compound  symmetry  method  computed direct band gap [eV]
orthorhombic Pt3Cs2S2Se2  Fmm2  PBEsol  1.465